First-principles data

We ran r2SCAN on interstitial C paired with Cu substituting for Co in Co in Fm3̄m (108-site supercell, 3.95 Å apart, sharing 1 host neighbour, C beside 6 Co) and found that its shortest carbon-cobalt distance is 1.86 Å.